DFT results

gaseous InH(NMe3), name: hydrido(trimethylamine)indium
functional: ωB97M-V without VV10//ωB97X-D3(BJ)
remark: not checked against measurements
static electronic polarizability (α_xx + α_yy + α_zz)/3: 15.6 Å3

reaction CHC* + O* → C2* + OH* on the Ni(111) surface
functional: rev-vdW-DF2
remark: not checked against measurements
ΔE_r (each adsorbed species calculated separately): 0.73 eV

beryllium–cobalt neutral-atom pair in isolation, most stable electronic state found, E = 0 for the dissociated atoms
functional: scalar-relativistic MP2
remark: not checked against measurements
interaction potential at an internuclear distance of 0.1 Å: 7789.0 eV
interaction potential at an internuclear distance of 0.125 Å: 5446.9 eV
interaction potential at an internuclear distance of 0.15 Å: 3988.0 eV
interaction potential at an internuclear distance of 0.2 Å: 2303.1 eV
interaction potential at an internuclear distance of 0.25 Å: 1416.0 eV
interaction potential at an internuclear distance of 0.3 Å: 916.9 eV

trimethylsilylated α-cristobalite SiO2(101) (2.4 OSiMe3/nm², 2.4 OH/nm²), band of the rock of CH3 bonded to Si (mixed with the bend of OH bonded to Si; antisymmetric Si-C stretch of CH3 bonded to Si; the highest in wavenumber of 3 such; 14 modes per cell), 1.6 nm² per periodic cell
functional: r2SCAN+rVV10
remark: such values missed their lab check in r2SCAN+rVV10; one of several forms of this termination
intensity-weighted mean harmonic frequency: 859 cm⁻¹
harmonic frequency with H replaced by D: 752 cm⁻¹

gas-phase ion-pair formation e⁻ + Rh(EtCp)(C2H4)2 → Rh(C2H4)2⁺ + EtCp⁻ + e⁻
functional: r2SCAN-D4//ωB97X-D3(BJ)
remark: not checked against measurements; a ground state's spin is unsure
thermodynamic energy threshold E_thr at 0 K: 8.65 eV

monoclinic HfO2, Ta_Hf center, charge -1, spin 1, about C1 symmetry, nucleus: Hf with 7 O at 2.04 to 2.26 Å, 3.39 Å from the atom with the most spin
functional: r2SCAN on HSE06 geometries
local spin population from Voronoi analysis: 0.023 electrons

Mg_Ti at the (011) twin boundary in C54 TiSi2, boundary solute density of one atom per 1.13 nm², a, b and c assigned from shortest to longest axis
functional: RPBE
remark: not checked against measurements; the fracture surfaces are metastable
effect of solute on work of separation, per solute atom, Rice-Wang (positive = cohesion-enhancing, negative = embrittling), ground-state solute site on either fracture surface: -1.81 eV

cleavage of Si2Cl6* into 2 SiCl3* on Si-terminated MoSi2(112) in its tetragonal phase
functional: optB88-vdW//rev-vdW-DF2
remark: the same calculation in rev-vdW-DF2 missed its lab check; the path may rise further; only an estimate, as no saddle converged
barrier height from the adsorbed reactant to the transition state: 0.52 eV
saddle-point energy with respect to the gaseous reactant: -0.22 eV

HF2⁻-induced splitting of GeCl(OH)2-OGeH3 (GeO2 model cluster) at its Ge–O bond under aqueous conditions, 3 additional explicit H₂O, etchant at 1 mol L⁻¹, associative reaction path
functional: r2SCAN-D4/SMD//B3LYP-D4
remark: this method missed its lab check
ΔG_PC relative to isolated reactants (T = 25 °C): -17.2 kJ mol⁻¹

reaction Ni(iPr-dad)2(g) + 4 SiH2I2(g) → NiSi2(s) + iPr-dad(g) + 2 SiI4(g) + CH3CHCH2(g) + CH2CCH2(g) + 2 HCN(g) + 6 H2(g), iPr-dad: 1,4-diisopropyl-1,4-diazabutadiene
functional: ωB97M-V with measured sublimation enthalpies and rev-vdW-DF2's formation energy of the solid
remark: this method missed its lab check
Δ_rH(298 K): 3.73 eV

amorphous Si44O66 (SiOₓ, x = 1.5), reaction Si-Si + H2O → Si-OH + H-Si of one molecule with one Si-Si bond, at one 2.31 Å bond picked as typical, with the attacked Si bonded to 1 O and 3 Si, and the leaving Si to 3 O and 1 Si at angles of 105°, 111° and 116° to the bond, with the molecule beside it, before it reacts
functional: r2SCAN+rVV10
remark: the glass is a bond-switching model
attacked-Si Bader charge: 1.07 e
AIM charge on the departing silicon atom: 2.31 e
QTAIM charge of the molecule's O atom: -1.26 e
partial charge (Bader) on the transferred H: 0.63 e

reduced-density amorphous InGaZnO4 (ρ = 5.24 g cm⁻³), Ga atom (bonded to 4 O; 3.34 Å from the defect) at interstitial H (charge +1; as a hydroxyl; nearest metals In at 2.6 Å, Zn at 2.7 Å, Zn at 2.7 Å, Zn at 2.7 Å and Ga at 3.3 Å)
functional: HSE06 on r2SCAN geometries
remark: such values missed their lab check; a learned potential made the glass
gallium-71 quadrupolar coupling C_Q: 14.2 MHz

unsupported 6-cation-layer ZrO2 (001) slab cleaved from the monoclinic P21/c phase, 1 O per face in a 27 Å² surface unit cell, each replaced with 2 F
functional: r2SCAN+rVV10
remark: not checked against measurements
surface energy σ (mean of both faces, relative to the crystal and free HF and H2O at 0 K): 0.08 J m-2
formation energy relative to bulk monoclinic P21/c and gas-phase HF and H2O at 0 K: 21.9 meV per cation
E_sub per substitution of 2 F for one O on the pristine slab, using HF and producing H2O (negative when energetically favoured): -2.927 eV
absolute difference in E_vac between the top and bottom surfaces: 0.00 eV
ionization energy shift with respect to the bare film (referenced to the bulk band edge, average of both faces): 0.09 eV

gas-phase reaction GeH3(NHtBu) → GeH3(NH2) + Me2C=CH2
functional: transition-state theory on CCSD(T)//PBE0-D3(BJ)
remark: not checked against measurements
decadic logarithm of k∞ in s⁻¹ at a temperature of 200 °C: -18.2
decadic logarithm of k∞ in s⁻¹ at a temperature of 300 °C: -12.7
decadic logarithm of k∞ in s⁻¹ at a temperature of 400 °C: -8.8

the gas-phase reaction (CH3)2NNH2 → N(CH3)2 + NH2
functional: a collision-limit estimate on CCSD(T)//PBE0-D3(BJ) with Lindemann falloff
remark: not checked against measurements
upper bound on the rate constant as log10(k/s⁻¹), 300 °C, 100 Pa N2: -4.7

bare Mo(110) slab, reaction GaCl3 → GaCl2* + Cl* at a full inhibitor layer of butanethiol (bound by BuSH → C4H9S* + ½ H2; 5.9 per nm²), in-plane cell area 1.54 nm²
functional: r2SCAN+rVV10
remark: not checked against measurements; other bonds change too; the inhibitors move aside, over an unknown barrier; the top may be a constrained point on the way into the layer
transition-state level, with the zero of energy at the separated reactants: 1.45 eV